Simulation summary

With HSE06-D3(BJ)//r2SCAN+rVV10, we obtain for the reaction O-SiH2(NHtBu)* + H2O → O-SiH2(OH)* + tBuNH2 (co-reactant's ligand exchange; following O-H* + SiH2(NHtBu)2 → O-SiH2(NHtBu)* + tBuNH2; the grafted Si is bonded to one O of the surface) on amorphous SiO₂ with 4.1×10¹⁴ OH/cm² (1.45 nm² cell) (remark: r2SCAN+rVV10 missed its lab check on barriers; a higher saddle may lie on the way; one patch of a glass that a learned potential made) an energy barrier measured from the adsorbed state of 0.31 eV, a transition state energy with respect to the isolated reactants of -0.16 eV and an energetic span of the reaction path, desorption included (largest rise from any state to a later one) of 0.33 eV. Calculations on the reaction HfCp2Me2 → Hf(C5H5)2Me* + Me* (opening one of the surface's Si-Si bonds; HfCp2Me2 = bis(cyclopentadienyl)dimethylhafnium) on dimerized Si(100)-(2×1) surface saturated with one H atom per dimer atom (1.18 nm² cell) with optB88-vdW//r2SCAN+rVV10 (remark: r2SCAN+rVV10 missed its lab check on barriers; a lower path may exist) yield a reaction barrier from the adsorbed state of 2.04 eV and a TS energy relative to separated reactants of 1.33 eV.